Computed values

Ba2PCl(11-20) slab (R-3m, no. 166), 9.2-Å-thick slab; HSE06@PBE; calculated band gap E_g: 1.83 eV
D022 NbAl3 (I4/mmm), (100) surface, 7.6 Å film; optB88-vdW; calculated band gap E_g: 0.00 eV [expt.: bulk NbAl3 (tI8 (Al3Ti type), I4/mmm): band gap 0 eV (a metal, no gap)]
ZrSSe (P3m1, no. 156), freestanding sheet, 1-layer-thick film; GLLB-SC; calculated band gap E_g: 1.47 eV [expt.: ZrSSe (P-3m1): band gap 1.46 eV (single crystal, n-type, approximate)]
Hf2TiNb2C2N3 (Imm2, no. 44); r2SCAN; calculated band gap E_g: 0.00 eV
L12 Pd3Pt; rSCAN; calculated band gap E_g: 0.00 eV
gamma-copper monobromide; PBEsol+D3(BJ); calculated band gap E_g: 0.36 eV [expt.: band gap 3.08 eV (γ, cubic, direct, at low temperature)]
O'3-NaNiO2 (C2/m), (100) surface, 10.0 Å film; r2SCAN; calculated band gap E_g: 0.25 eV
platinum, (001) slab, thickness ≈ 10 Å, Cu substituted for the outermost Pt; LDA; calculated band gap E_g: 0.00 eV
beta-gallium sesquioxide(100) slab, 11.9-Å-thick slab; PBE; calculated band gap E_g: 2.26 eV [expt.: bulk Ga2O3 (β, C2/m): optical gap 4.7 eV (single crystal, (100) face, UV transmission)]
rock salt aluminium arsenide(001) slab (Fm-3m, no. 225), 10.5-Å-thick slab; PBE; calculated band gap E_g: 0.00 eV [expt.: bulk AlAs (F-43m): band gap 2.16 eV (298 K)]
Sc2InN3 (I4/mmm, no. 139); PBE; calculated band gap E_g: 0.59 eV
molybdenum(IV) selenide, freestanding sheet; HSE06@PBE; calculated band gap E_g: 1.93 eV
Sn5ZnO6 (Pm, no. 6), freestanding sheet, 2-layer-thick film; LDA; calculated band gap E_g: 1.21 eV
CdHg3S2Te2 (Cmm2, no. 35); PBE; calculated band gap E_g: 0.00 eV
LuLa(11-20) slab (P-6m2, no. 187), 5.3-Å-thick slab; PBEsol; calculated band gap E_g: 0.00 eV
Bi4AsSe4Br (C2/m, no. 12); HSE06 (remark: doubtful: the step to a band edge, which was taken from another method's bands, may not hold here); calculated band gap E_g: 0.00 eV